DFT results

Task: estimate the r²SCAN result for the (101̄1) surface of hexagonal Sc₂MgO (P6₃/mmc).
Answer: specific surface energy 1.18 J/m^2

Q: What does r²SCAN give for monoclinic Sc₅Te₈ (C2/m)?
A: The volume is 30.8 Å³ per atom.